Task: estimate the r2SCAN meta-GGA result for TiCoIrAl in F-43m.
Answer: states at Fermi level with spin-orbit coupling 0.28 per eV per atom and cohesive energy with spin-orbit coupling 5.71 eV/atom

Q: What does r²SCAN+rVV10 give for Ba(C₂H₂O₄)(C₂O₄)·2H₂O in No. 15?
A: The hole mass (along b) is 12 m_e, the hole mass (at 11° from a) is 14 m_e and the hole mass (at 11° from the normal to the ab plane) is 28 m_e.

Task: estimate the r²SCAN+U result for Ag4NiF7 in P-1.
Answer: net moment 0.0 μB/atom

Q: What does r2SCAN meta-GGA give for UMn2 in Fd-3m?
A: The states at the Fermi level per eV per atom of its element (U 6d) is 0.24, the states at the Fermi level per eV per atom of its element (U 5f) is 1.50 and the states at the Fermi level per eV per atom of its element (Mn 3d) is 0.47.

Task: estimate the r2SCAN meta-GGA result for Y₂ZnGa in No. 123.
Answer: colour CIELAB (L*) 80, colour CIELAB (a*) 0.00, colour CIELAB (b*) -1 and colour CIELAB (C*) 1

Task: estimate the r²SCAN+U+rVV10 result for Cs₂LiVI₆ in No. 12.
Answer: energy of formation -1.3 eV/atom

Task: estimate the r2SCAN meta-GGA result for L12 Ni₃Ge.
Answer: bulk modulus 215 GPa

Q: What does r2SCAN meta-GGA give for Ni₆Pt₅ in No. 1?
A: The magnetisation is 0.57 T and the spin polarisation at Fermi level is -57 %.

Task: estimate the r²SCAN+rVV10 shifted to the HSE06 gap result for CsZn₂InCl₈ in No. 148.
Answer: refractive index at long wavelengths 1.79, electronic permittivity 3.21, refractive index at 589 nm 1.82, birefringence at long wavelengths 0.004, birefringence at 589 nm 0.006 and Abbe number 34

Task: estimate the r2SCAN meta-GGA result for CsHgHF₆ in No. 8.
Answer: hole mass (along b) 0.64 m_e and hole mass (along c) 35 m_e

Task: estimate the r2SCAN meta-GGA result for In₄GaSn in No. 123.
Answer: plasma frequency 9.48 eV, rms Fermi velocity 13.7 ×10⁵ m/s, resistivity times mean free path 7.83 ×10⁻¹⁶ Ω m², lowest plasma frequency 9.39 eV, highest plasma frequency 9.66 eV and resistivity times mean free path along best axis 7.70 ×10⁻¹⁶ Ω m²

Q: What does r2SCAN meta-GGA give for Y₄Ti₃GeO₁₄ in No. 166?
A: The electrons per atom (filled shells, Ge 4p) is 0.9, the band centre from the valence band top (filled shells, Ge 4p) is -4.27 eV, the electrons per atom (filled shells, O 2p) is 4.9 and the band centre from the valence band top (filled shells, O 2p) is -2.30 eV.

Task: estimate the r²SCAN+rVV10 shifted to the HSE06 gap result for Cs2PuBr4F2 in C2/m.
Answer: refractive index at 589 nm (at 50° from c) 1.71, refractive index at 589 nm (at 38° from a) 1.83 and refractive index at 589 nm (along b) 1.90

Q: What does r2SCAN meta-GGA give for YNiPdGe₂ in No. 119?
A: The reflectance (450 nm) is 45 %, the reflectance (550 nm) is 40 %, the reflectance (633 nm) is 44 % and the reflectance (650 nm) is 46 %.

Task: estimate the r2SCAN meta-GGA result for CsCe₂NiS₅ in No. 71.
Answer: resistivity times mean free path along worst axis 245 ×10⁻¹⁶ Ω m²

Q: What does r2SCAN meta-GGA give for FeCo₃ in No. 139?
A: The magnetisation is 2.15 T and the spin polarisation at Fermi level is -56 %.